MgGa2Se3Te (space group P1, triclinic); DFT-r2SCAN; maximum first-shell bond length around selenium 2.598 angstrom